| formula | space group | case | method | remark | isotropic ¹⁷⁷Hf hyperfine coupling a [MHz] | axial ¹⁷⁷Hf hyperfine coupling b (A∥ = a + 2b) [MHz] |
|---|---|---|---|---|---|---|
| monoclinic HfO2 | P21/c | Cu on Hf's site, charge -2, spin 1/2, about C1 symmetry, nucleus: Hf with 7 O at 2.01 to 2.27 Å, 3.6 Å from the atom with the most spin | r2SCAN on HSE06 geometries | hardly checked against measurements for such a metal; the isotropic part lacks core polarization | 9.26 | 0.72 |